Computed values

binary-encounter-Bethe (BEB) theory on G0W0 levels//ωB97X-D3(BJ) predicts that gaseous Al(CF3)Cl2 (name: dichloro(trifluoromethyl)aluminium) (remark: not checked against measurements) has a total electron-impact ionization cross section Q_ion(15 eV) of 0.844 Å², a total electron-impact ionization cross section Q_ion(20 eV) of 3.54 Å², a total electron-impact ionization cross section Q_ion(30 eV) of 8.01 Å², a total electron-impact ionization cross section Q_ion(50 eV) of 12.1 Å², a total electron-impact ionization cross section Q_ion(70 eV) of 13.3 Å² and a total electron-impact ionization cross section Q_ion(100 eV) of 13.4 Å². binary-encounter-Bethe (BEB) theory on G0W0 levels//ωB97X-D3(BJ) predicts that gaseous Mo(CF3)F5 (name: pentafluoro(trifluoromethyl)molybdenum) (remark: not checked against measurements) has a total electron-impact ionization cross section Q_ion(15 eV) of 0.126 Å², a total electron-impact ionization cross section Q_ion(20 eV) of 1.73 Å², a total electron-impact ionization cross section Q_ion(30 eV) of 6.14 Å², a total electron-impact ionization cross section Q_ion(50 eV) of 11.1 Å², a total electron-impact ionization cross section Q_ion(70 eV) of 13.4 Å² and a total electron-impact ionization cross section Q_ion(100 eV) of 14.6 Å². binary-encounter-Bethe (BEB) theory on G0W0 levels//ωB97X-D3(BJ) gives gaseous CH2FO (name: fluoromethoxy radical) (remark: not checked against measurements) a total electron-impact ionization cross section Q_ion(15 eV) of 0.163 Å², a total electron-impact ionization cross section Q_ion(20 eV) of 0.908 Å², a total electron-impact ionization cross section Q_ion(30 eV) of 2.52 Å², a total electron-impact ionization cross section Q_ion(50 eV) of 4.24 Å², a total electron-impact ionization cross section Q_ion(70 eV) of 4.90 Å² and a total electron-impact ionization cross section Q_ion(100 eV) of 5.14 Å². binary-encounter-Bethe (BEB) theory on G0W0 levels//ωB97X-D3(BJ) gives gaseous C2N2 (name: cyanogen) (remark: not checked against measurements) a total electron-impact ionization cross section Q_ion(15 eV) of 0.152 Å², a total electron-impact ionization cross section Q_ion(20 eV) of 1.36 Å², a total electron-impact ionization cross section Q_ion(30 eV) of 3.29 Å², a total electron-impact ionization cross section Q_ion(50 eV) of 5.21 Å², a total electron-impact ionization cross section Q_ion(70 eV) of 5.81 Å² and a total electron-impact ionization cross section Q_ion(100 eV) of 5.89 Å².